DFT results

Crystal & Space group & Method & Mean atomic volume [Å3/atom] \\
\hline
InSSb & C2/m & HSE06+D3(BJ) & 27 \\